Crystal & Symmetry & Functional & Result \\
\hline
RhOs2 & P63/mmc & DFT (r2SCAN) & formation enthalpy 0.02 eV per atom \\
MgLi2Cl4 & Cmc21 & PBEsol, for one domain at 0 K & absolute c-axis piezoelectric strain coefficient d_33 27.0 pC/N \\
AcB6 & Im-3m & DFT (r2SCAN) & median-to-maximum ratio of the plasma frequencies along the three principal axes 1 \\
PdMg7Ca & P312 & r2SCAN, from the optical spectrum & free-carrier plasma energy 5.30 eV \\